Simulation summary

Calculations on Sr₃CaCuCo₃O₁₂ (Pm, no. 6) with r2SCAN+U yield an energy of formation of -1.81 eV/atom.
With r2SCAN+rVV10, we obtain for AsF$_5$ (No. 87) an energy of formation of -2.22 eV/atom.
With r2SCAN+rVV10, we obtain for Mo$_3$Te$_2$S$_4$ (No. 156) an energy of formation of -0.68 eV/atom.
With r²SCAN, we obtain for RhPSe (No. 198) an energy of formation of -0.74 eV/atom.
With r²SCAN, we obtain for Ca2ZnRuO6 (C2/m) an energy of formation of -2.05 eV/atom.
With r2SCAN+rVV10, we obtain for Ba$_5$As$_2$OS (No. 36) an energy of formation of -1.91 eV/atom.
With r²SCAN, we obtain for Mg14MnBi (P-6m2) an energy of formation of 0.01 eV/atom.
With r2SCAN+rVV10, we obtain for RaSr$_3$I$_8$ (No. 166) an energy of formation of -1.92 eV/atom.
Calculations on C$_5$H$_9$N$_3$S (No. 2) with r2SCAN+rVV10 yield an energy of formation of -0.05 eV/atom.
Calculations on SrFeAl$_9$ (No. 194) with r²SCAN yield an energy of formation of -0.19 eV/atom.
With r2SCAN+rVV10, we obtain for CaZrSb (I4/mmm) an energy of formation of -0.88 eV/atom.
Calculations on Pd$_8$Ga$_2$Al (No. 12) with r²SCAN yield an energy of formation of -0.56 eV/atom.
With r²SCAN, we obtain for IrV$_2$S$_4$ (No. 12) an energy of formation of -0.95 eV/atom.
Calculations on HfPd2Bi (P4/mmm) with r²SCAN yield an energy of formation of -0.56 eV/atom.
With r²SCAN, we obtain for Rh$_3$Sn (No. 221) an energy of formation of -0.24 eV/atom.
Calculations on Ba$_6$Cu$_{11}$F$_{34}$ (No. 2) with r²SCAN yield an energy of formation of -2.69 eV/atom.
With r2SCAN+rVV10, we obtain for AlCl₂F (Immm) an energy of formation of -2.52 eV/atom.
With r2SCAN+rVV10, we obtain for PbOsBr6 (C2/c) an energy of formation of -0.53 eV/atom.
Calculations on Mg$_6$MnCrO$_8$ (No. 123) with r2SCAN+U yield an energy of formation of -2.70 eV/atom.
Calculations on RuZnSi₄ (I4/mcm) with r²SCAN yield an energy of formation of -0.15 eV/atom.
Calculations on CaY2F8 (C2/m) with r²SCAN yield an energy of formation of -4.36 eV/atom.
With r²SCAN, we obtain for Ba$_2$LuAuO$_6$ (No. 225) an energy of formation of -2.32 eV/atom.
Calculations on K2CdNpSe4 (P2/m) with r2SCAN+rVV10 yield an energy of formation of -1.39 eV/atom.
Calculations on CaLaAuSe3 (P21/m) with r2SCAN+rVV10 yield an energy of formation of -1.66 eV/atom.
Calculations on Pt$_5$Ag$_7$ (No. 6) with r²SCAN yield an energy of formation of -0.04 eV/atom.
Calculations on SrPd$_2$GaGe (No. 129) with r²SCAN yield an energy of formation of -0.74 eV/atom.
Calculations on Na$_3$InCr$_2$S$_6$ (No. 12) with r²SCAN yield an energy of formation of -1.20 eV/atom.
Calculations on Sc$_4$Hf$_2$Al$_3$N$_3$ (No. 15) with r²SCAN yield an energy of formation of -1.23 eV/atom.
With r2SCAN+rVV10, we obtain for InBi (No. 71) an energy of formation of -0.01 eV/atom.
With r²SCAN, we obtain for BaIn$_2$O$_4$ (No. 227) an energy of formation of -2.10 eV/atom.
With r²SCAN, we obtain for LaNi$_2$GaSn (No. 129) an energy of formation of -0.56 eV/atom.
Calculations on K2Sr3Si3O10 (C2/c) with r²SCAN yield an energy of formation of -3.05 eV/atom.